Simulation summary

formula, space group, case, theory, remark, result
one water molecule incorporated either molecularly or dissociatively (two OH) in amorphous InZnO of composition In:Zn = 1:3, -, mean over sites beside voids, hybrid DFT (HSE06), "a learned potential made the glass; not checked against measurements, and a related check on crystals missed; the sites that gave a value needn't be typical", energy as two hydroxyls less that as the whole molecule -0.50 eV
adsorbed Si3H8 reacting with adsorbed I to give adsorbed SiH3SiH2SiH2 plus adsorbed HI on the Si-terminated (10-12) surface of TaSi2 precovered with 6.5 I per nm², -, 1.53 nm² cell, optB88-vdW//rev-vdW-DF2, "the same calculation in rev-vdW-DF2 missed its lab check on clean surfaces' barriers; the surface itself rearranges; an adsorbed state may be short-lived; the barrier may be too high, as the path starts above the reactants' lowest state; the layer rearranges into a higher form than its reference, and a lower one may exist; the search may have missed a lower arrangement of the layer; a lower path, on which other bonds change too, may exist", reverse activation barrier from the separately adsorbed products 1.54 eV
"hydroxylated monoclinic HfO2(-111) surface (2.3 terminal OH/nm², 2.3 bridging OH/nm²)", -, "N atom (bonded to 2 C and Si, and to Hf of the surface) of intact adsorbed SiH2(NMe2)2, coverage 0.76 per nm²", r2SCAN+rVV10, a bond of the surface opens, shortest bond length N-C 1.48 Å; longest bond length N-C 1.49 Å; bond length N-Si 1.82 Å; bond length N-Hf (to the surface) 2.44 Å; height above the adsorbate-free surface's top heavy atom 0.4 Å
H-covered Si(001)-2×1 with rebonded SB steps, -, "reaction Ge2H6(g) + H* → GeH3* + GeH4(g) (exchange with a surface group; the molecule's Ge atom gives one of its own H atoms to the leaving group, and takes the surface's) at a surface Si atom that is rebonded to a step, 4.73 nm² cell", transition-state theory on r2SCAN+rVV10, not checked against measurements, "log10 of the rate constant of crossing the barrier in s⁻¹ (from the adsorbed state, 800 °C) 6.5; log10 of the rate constant of crossing the barrier in s⁻¹ (from the adsorbed state, 1000 °C) 7.6"
RhH(PF3)4(a) → Rh(PF3)4(a) + H(a) on the Rh(111) surface with a preadsorbed oxygen density of 7.6 atoms/nm², -, 1.57 nm² cell, rev-vdW-DF2, the layer has a lower arrangement that the search missed; the search may have missed a lower arrangement of the layer, Rh-H distance in the transition state (breaking bond) 2.63 Å; magnitude of the transition state's imaginary frequency (rigid slab) 122 cm-1; net Bader charge on the adsorbate in the transition state 0.11 e; zero-point correction to the forward barrier -0.09 eV
the gas-phase ligand exchange ScBr3 + Ga(CH3)3 → Sc(CH3)Br2 + Ga(CH3)2Br, -, -, ωB97X-D3(BJ), -, Sc-C distance (new bond in the first product) 2.13 Å; Sc-C Mayer bond order (new bond in the first product) 1.09; Hirshfeld charge on the Sc in the first product 0.67 e; Ga-Br distance (new bond in the second product) 2.31 Å; Ga-Br Mayer bond order (new bond in the second product) 1.02; Hirshfeld charge on the Ga in the second product 0.50 e
ZnTe (F-43m) at a substitutional Cl doping level of 2.8×10²⁰ cm⁻³ (Te-site dopant fraction x = 1.56%), -, "periodic array of neutral dopants, at the undoped r2SCAN+rVV10 lattice, no spin-orbit coupling", DFT (r2SCAN), not checked against measurements, calculated band gap of the undoped host 1.861 eV
the transition state of the gas-phase oxygen transfer NbHCp2 + N2O → NbH(O)Cp2 + N2, -, triplet path, ωB97X-D3(BJ), -, magnitude of the imaginary frequency 593 cm-1; total Hirshfeld charge on the first reactant's atoms 0.38 e; net spin population on the first reactant's atoms 0.99
single Pd adatom on α-cristobalite SiO2(101) with 2.4 OSiMe3 and 2.4 OH per nm², -, unreacted with the surface, DFT (PBEsol), the same calculation in r2SCAN+rVV10 missed its lab check; may include a change of the surface itself; an atom lies within the surface; rests on an intact structure that is metastable against reacting with the surface, binding energy against the free atom (positive if bound) 2.02 eV
HfO2/SiO2 on Si0.5Ge0.5(001) pseudomorphically strained to Si, -, "Si atom (bonded to 1 F at 1.60 Å, 1 O at 1.65 Å, 1 Si at 2.32 Å and 1 Ge at 2.33 Å; bonded to the added F; 0.8 Å into the Si0.5Ge0.5 from the Si0.5Ge0.5/SiO2 interface at the channel's upper face) at a Si dangling bond (backed by one Ge, one O and one Si) with added F (charge 0; 0.2 Å into the Si0.5Ge0.5 from the Si0.5Ge0.5/SiO2 interface at the channel's upper face) in a stack", hybrid DFT (HSE06), one small model of the interface; the alloy is an ordered stand-in, intrinsic-atomic-orbital (IAO) charge of Si (ground state) 1.14 e
CuAl2, I4/mcm, "randomly placed Ni atoms on Cu sites, 6.2 per 100 lattice sites, or 19% of the Cu sites", DFT (PBEsol), -, density of states at the Fermi level 0.38 states/(eV atom)
added Mo atom in a-GeSe, -, mean over cells' lowest sites, r2SCAN+rVV10 on r2SCAN geometries, not checked against measurements; a learned potential made the glass, transition level above valence band (+2/+1) 0.19 eV; transition level above valence band (+1/0) 0.44 eV
unmodified ZrO2(001) in the monoclinic phase, -, "ordered monolayer of the alcohol C12H26O (R-OH → RO* + H*, R = dodecyl, H* on a surface anion)", optB88-vdW on rev-vdW-DF2 geometries, "not checked against measurements; the surface may rebuild to a lower form; a small difference, which magnifies errors; at one density or more, includes a rearrangement of the surface", "reaction energy per added molecule (on going from 2.48 to 3.73 per nm², negative if favourable) -3.4 eV"
ScAl, Pm-3m, "freestanding 0.6-nm-diameter nanowire oriented along the [100] direction, 5 atoms per repeat, as Al3Sc2", PBEsol on rescaled r2SCAN geometries, this method missed its lab check on elements' work functions, work function 3.66 eV
tungsten semicarbide (W2C), P-31m, "Bi diffusing by the vacancy mechanism, on W's site, paired with a vacancy of W, rich limits set by the pure elements or spontaneous vacancies, ignoring other compounds", PBEsol on r2SCAN geometries, the same calculation in r2SCAN missed its lab check; diffusion in real samples may be far faster, activation energy of diffusion with equilibrium vacancies (W-rich) 3.95 eV; activation energy of diffusion with equilibrium vacancies (C-rich) 3.85 eV
"Al(111) surface, no adsorbates or surface termination groups", -, "reaction InMe3 → InMe2* + Me* (dissociative adsorption), 1.10 nm² cell", r2SCAN+rVV10, not checked against measurements, adsorption energy before reaction (negative if bound) -0.76 eV; reaction energy (from the separated reactants to the product) -1.14 eV